First-principles data

According to HSE06 + Boltzmann transport with a constant mean free path, LuAu2 (#139) (crystal structure from r2SCAN) (remark: not checked against measurements) has a relative resistivity change in a transverse magnetic field (orbital effect, averaged over three axes, B times mean free path of 100 T nm) of 0.51 %, a relative resistivity change in a transverse magnetic field (orbital effect, averaged over three axes, B times mean free path of 1000 T nm) of 19 %, an orbital Δρ∥/ρ0 averaged over three axes at Bℓ = 100 T·nm of 0.24 % and an orbital Δρ∥/ρ0 averaged over three axes at Bℓ = 1000 T·nm of 10 %.

At the LAK + Boltzmann transport with a constant mean free path level, Ba2Pd (#62) (geometry optimized at the r²SCAN level, axis convention b < a < c) (remark: not checked against measurements) shows a relative resistivity change in a transverse magnetic field (orbital effect, averaged over three axes, B times mean free path of 100 T nm) of 2.9 %, a relative resistivity change in a transverse magnetic field (orbital effect, averaged over three axes, B times mean free path of 1000 T nm) of 64 %, an orbital Δρ∥/ρ0 averaged over three axes at Bℓ = 100 T·nm of 1.3 % and an orbital Δρ∥/ρ0 averaged over three axes at Bℓ = 1000 T·nm of 26 %.